First-principles data

compound & space group & system & theory & result \\
\hline
diamond (carbon) & - & Al–vacancy pair, charge -2, spin 1/2, about C2h symmetry, nucleus: C with 4 C at 1.52 to 1.55 Å, 1.52 Å from the atom with the most spin, mean of 4 alike & HSE06 & smallest-magnitude principal component of the carbon-13 HFC tensor -5.90 MHz; intermediate-magnitude principal value of the ¹³C hyperfine tensor -7.12 MHz; ¹³C hyperfine tensor eigenvalue with the largest absolute value -7.54 MHz; part of the ¹³C hyperfine constant a$_{iso}$ due to core-electron spin polarization 0.60 MHz \\
α-Al2O3 & R-3c & Zr on Al's site next to Zr on Al's site, charge +1, spin 1/2, about D3 symmetry, nucleus: O with 3 Al at 1.85 to 2.00 Å and 1 Zr at 2.02 Å, 2.02 Å from the atom with the most spin, mean of 6 alike & HSE06 & isotropic hyperfine interaction with the oxygen-17 nucleus -2.03 MHz; anisotropic part b of the ¹⁷O hyperfine interaction (A∥ = a$_{iso}$ + 2b) -2.04 MHz; net unpaired spin inside the atomic Voronoi polyhedron 0.017 electrons; spin-up minus spin-down p occupation in the atom's PAW sphere 0.005 electrons \\